At the TASK level, Cu_Si near the SiO₂/Si(001) interface (3.6 Å into the Si from interface 1) (remark: one site in one model) shows a (0/-1) charge transition level above the Si VBM of 0.09 eV.

According to HSE06, O_i near the interfaces of the HfO₂/SiO₂/Si(110) stack (1.6 Å into the amorphous HfO2 from interface 3, the second interface of SiO2 with HfO2, bonded to 2 Hf + 1 O at charge 0, bonded to 3 Hf at charge -2) (remark: one site in one model; one charge is only metastable; the defect moves or rebonds away from this site; this method missed its lab check) has a (0/-2) charge transition level above the Si VBM of -0.51 eV, a distance of the (0/-2) trap level below EC of Si of 1.64 eV, an E(0/-2) − EV, with EV of amorphous HfO₂ of 2.12 eV, a conduction band minimum of amorphous HfO₂ minus the (0/-2) charge transition level of 3.43 eV, an E(0/-2) − EV, with EV of amorphous SiO₂ of 2.73 eV and a conduction band minimum of amorphous SiO₂ minus the (0/-2) charge transition level of 4.74 eV.